Q: What does PBEsol ΔSCF on HSE06 geometries give for a Si atom (bonded to 4 O at 1.53 to 1.69 Å; 1.5 Å from the defect's centre; 8.0 Å into the amorphous SiO2 from the interface) at an O dangling bond (backed by one Si) (charge -1; 7.5 Å into the amorphous SiO2 from the interface) in a stack of structural model 4 of SiO<sub>2</sub> on (001)-oriented Si (remark: atoms' shifts narrowly missed their lab check; one small model of the interface; the frozen core made Si's shifts 12% too large in test molecules; includes this model's interface dipole)?
A: The core-level Si 2p binding-energy shift (relative to the mean line inside the Si without the defect) is 0.78 eV, the initial-state part of the Si 2p shift (relative to the mean line inside the Si without the defect) is -1.62 eV and the final-state (screening) part of the Si 2p shift (relative to the mean line inside the Si without the defect) is 2.40 eV.